- Ti₃W₂VN₆ (Amm2), at 4 GPa: DFT (LDA) density of states within about 0.4 eV of the Fermi level 0.404 states/eV per atom
- Ni₇Al₂Si₂ (P6̄m2): DFT-PBE density of states within about 0.4 eV of the Fermi level 0.528 states/eV per atom
- CoNi₃Cu₈ (Pm3̄m), -1.2% biaxial strain in the (110) plane: DFT-PBE density of states within about 0.4 eV of the Fermi level 0.877 states/eV per atom, spin polarisation near the Fermi level -25.24 %, largest spin moment on one atom 1.618 μB, energy relative to the unstrained cell 0.918 meV/atom, mean in-plane stress, positive in tension -0.914 GPa
- HfZrCN (Cm), +0.8% uniaxial strain along [100]: DFT (LDA) density of states within about 0.4 eV of the Fermi level 0.233 states/eV per atom, energy relative to the unstrained cell 0.941 meV/atom, uniaxial stress, positive in tension 3.470 GPa
- Heusler MnNi2Sb (Fm-3m): DFT-PBE density of states within about 0.4 eV of the Fermi level 0.543 states/eV per atom, spin polarisation near the Fermi level -9.89 %, largest spin moment on one atom 3.321 μB
- ZrMo₅N₆ (C2/m): DFT-PBE density of states within about 0.4 eV of the Fermi level 0.458 states/eV per atom
- MoCrBi₄ (C2): DFT (LDA) (remark: doubtful: the run may have ended in a false, metastable or unconverged electronic or spin state) density of states within about 0.4 eV of the Fermi level 1.371 states/eV per atom, largest spin moment on one atom 0.000 μB
- NaYIr₅Cu₅ (Cmm2), on the lattice of NaYIr5Au5: DFT (r2SCAN) density of states within about 0.4 eV of the Fermi level 0.708 states/eV per atom
- Si₆C (R3m): DFT-PBEsol density of states within about 0.4 eV of the Fermi level 0.114 states/eV per atom
- Hf₂Ta₃WC₆ (Cm), +2% biaxial strain in the (001) plane, other dimensions held: DFT-PBEsol density of states within about 0.4 eV of the Fermi level 0.320 states/eV per atom
- Nb₃WO₈ (P2/m), -2% biaxial strain in the (001) plane: PW91 density of states within about 0.4 eV of the Fermi level 0.411 states/eV per atom
- MnZn3 (P4/mmm), -0.8% biaxial strain in the (001) plane: DFT-PBE density of states within about 0.4 eV of the Fermi level 0.436 states/eV per atom, largest spin moment on one atom 2.746 μB, energy relative to the unstrained cell 0.852 meV/atom, mean in-plane stress, positive in tension -1.026 GPa [measured: unstrained MnZn3 (α): ordered moment 2.5 μB (for Mn, neutron diffraction)]
- CsW2O6 (Fd-3m): PW91 density of states within about 0.4 eV of the Fermi level 0.504 states/eV per atom
- CoNi₄Si₁₀ (I4/mmm), -0.5% biaxial strain in the (001) plane: DFT-PBEsol density of states within about 0.4 eV of the Fermi level 0.233 states/eV per atom, energy relative to the unstrained cell 0.389 meV/atom, mean in-plane stress, positive in tension -0.791 GPa
- Nb4CN3 (Cm): DFT-PBEsol density of states within about 0.4 eV of the Fermi level 0.340 states/eV per atom
- Nb₇Co₆ μ phase, +4.5% biaxial strain in the (0001) plane: DFT (r2SCAN) density of states within about 0.4 eV of the Fermi level 1.059 states/eV per atom